Within DFT (PBE), rhombohedral Cl₁₂Cs₄GeTi in R-3m, No. 166 (at 8 GPa) (remark: doubtful) is found to have a hole mass (harmonic mean over directions) of 1.214 m_e. titanium dioxide(B) in C2/m, No. 12 was studied in GFN1-xTB (tight binding) (remark: doubtful), where its hole mass (harmonic mean over directions) equals 3.048 m_e. As measured, TiO2 (anatase, I41/amd) has a hole mass of 0.8 m_e. Within DFT-LDA, hexagonal AlC₃Mo₄ in P6₃/mmc, No. 194 is found to have a density of states within about 0.4 eV of the Fermi level of 0.672 states/eV per atom. Within TPSS, orthorhombic Hf₂MoSi₄V in Pmmm, No. 47 (remark: doubtful: it includes the strain energy of another functional's geometry) is found to have an energy of formation of -0.3 eV/atom.